First-principles data

Calculations on CdS2Sn (P4/mmm, No. 123) (fixed CdPbS2 cell) with LDA yield a density of states within about 0.2 eV of the Fermi energy of 0.193 states/eV per atom and a mean Fermi velocity ⟨vF⟩ of 6.520 10⁵ m/s. With mBEEF, we obtain for Mo2W (Cmmm, No. 65) a density of states within about 0.2 eV of the Fermi energy of 0.498 states/eV per atom. Calculations on Pt6Ag2B (Fm-3m) with rev-vdW-DF2 (remark: doubtful) yield a density of states within about 0.2 eV of the Fermi energy of 0.865 states/eV per atom. Calculations on Ga3AlN2As2 (Pmm2) with PBEsol yield a density of states within about 0.2 eV of the Fermi energy of 0.158 states/eV per atom. Calculations on hexagonal close-packed Ru with HSE12s yield a density of states within about 0.2 eV of the Fermi energy of 0.625 states/eV per atom and a mean Fermi velocity ⟨vF⟩ of 8.899 10⁵ m/s. With optPBE-vdW, we obtain for K (Im-3m) (-1% biaxial strain in the (001) plane) a density of states within about 0.2 eV of the Fermi energy of 0.742 states/eV per atom, a mean Fermi velocity ⟨vF⟩ of 8.255 10⁵ m/s, a free-carrier plasma energy averaged over all directions of 4.227 eV, an ab-plane unscreened plasma frequency of 4.230 eV, a c-axis Drude plasma frequency of 4.221 eV and a product of resistivity and electron mean free path, averaged over directions of 21.81 10⁻¹⁶ Ω m². In experiments on unstrained K (Im-3m), the plasma energy is 3.94 eV (from optical plasma edge, core polarisation neglected) and the plasma energy is 3.84 eV (300 K, extrapolated from infrared, Drude fit from infrared). In experiments on unstrained K (bcc, Im-3m), the plasma energy is 3.72 eV (optical). With r2SCAN, we obtain for PdZr2 (I4/mcm, No. 140) a density of states within about 0.2 eV of the Fermi energy of 1.074 states/eV per atom. Calculations on BPd2 (P63/mmc, No. 194) with AM05 yield a density of states within about 0.2 eV of the Fermi energy of 0.537 states/eV per atom. Calculations on SrCu (R-3m) (-2% uniaxial strain along [0001]) with r2SCAN+SOC yield a density of states within about 0.2 eV of the Fermi energy of 0.538 states/eV per atom, a mean Fermi velocity ⟨vF⟩ of 5.132 10⁵ m/s, an E(ε) − E(0) of 1.429 meV per atom and an applied uniaxial stress (σ > 0 for tension) of -0.704 GPa. Calculations on Pd2Pt3 (P-3m1, No. 164) (fixed Pt3Au2 cell) with MS0 yield a density of states within about 0.2 eV of the Fermi energy of 1.728 states/eV per atom. With HISS, we obtain for NiV5 (P2/m, No. 10) (+1% isotropic strain within the (001) plane) a density of states within about 0.2 eV of the Fermi energy of 0.755 states/eV per atom. Calculations on HfSiTi (P4/nmm, No. 129) with r2SCAN yield a density of states within about 0.2 eV of the Fermi energy of 0.778 states/eV per atom, a free-carrier plasma energy averaged over all directions of 3.942 eV, an ab-plane unscreened plasma frequency of 4.339 eV, a c-axis Drude plasma frequency of 2.993 eV, a product of resistivity and electron mean free path, averaged over directions of 11.90 10⁻¹⁶ Ω m² and a basal-plane ρλ of 9.725 10⁻¹⁶ Ω m². Calculations on CHfTi (Fmmm, No. 69) with PBEsol yield a density of states within about 0.2 eV of the Fermi energy of 0.515 states/eV per atom, a polycrystalline shear modulus in the Voigt-Reuss-Hill approximation of 122.3 GPa, an E_Hill of 302.2 GPa, a free-carrier plasma energy averaged over all directions of 4.338 eV, a product of resistivity and electron mean free path, averaged over directions of 12.27 10⁻¹⁶ Ω m² and a VRH Poisson's ratio of 0.235. With r2SCAN+SOC, we obtain for Al3Pt4Ti (P4/mmm, No. 123) (fixed TiRh4Al3 cell) a density of states within about 0.2 eV of the Fermi energy of 0.480 states/eV per atom. With vdW-DF-C09, we obtain for BaGe3Mg4 (P4/mmm, No. 123) a density of states within about 0.2 eV of the Fermi energy of 0.143 states/eV per atom. Calculations on Ba3GaO (Pm-3m, No. 221) with r2SCAN yield a density of states within about 0.2 eV of the Fermi energy of 0.937 states/eV per atom, a free-carrier plasma energy averaged over all directions of 3.249 eV and a product of resistivity and electron mean free path, averaged over directions of 16.20 10⁻¹⁶ Ω m². Calculations on AsIn3NSb (P3m1, No. 156) (+1% [1-100] uniaxial strain, lateral dimensions fixed) with HSE06 yield a density of states within about 0.2 eV of the Fermi energy of 0.142 states/eV per atom. Calculations on AgIn5 (P-62m) with WC yield a density of states within about 0.2 eV of the Fermi energy of 0.442 states/eV per atom. With HSE06, we obtain for Nb2Pd (I4/mcm, No. 140) (-0.8% isotropic strain within the (001) plane) a density of states within about 0.2 eV of the Fermi energy of 0.858 states/eV per atom, an E(ε) − E(0) of 2.650 meV per atom and a mean in-plane stress σ∥ (positive = tensile) of -3.188 GPa. Calculations on TaPd2Ni (P4/mmm) with r2SCAN+SOC yield a density of states within about 0.2 eV of the Fermi energy of 1.178 states/eV per atom, a largest local spin magnetic moment μ_spin of 0.299 Bohr magnetons and a largest magnitude of the atomic orbital moment μL of 0.085 Bohr magnetons. With HSE06, we obtain for AgGa2Ge (P4/mmm, No. 123) (fixed MgGa2Ge cell) a density of states within about 0.2 eV of the Fermi energy of 0.327 states/eV per atom. With LDA, we obtain for AlPt7 (Fm-3m, No. 225) (remark: doubtful) a density of states within about 0.2 eV of the Fermi energy of 1.117 states/eV per atom. With LDA, we obtain for Sc2Y (I4/mmm, No. 139) a density of states within about 0.2 eV of the Fermi energy of 1.590 states/eV per atom and a mean Fermi velocity ⟨vF⟩ of 2.788 10⁵ m/s. With HSE06, we obtain for NiAl4Ga (P4/mmm) a density of states within about 0.2 eV of the Fermi energy of 0.239 states/eV per atom.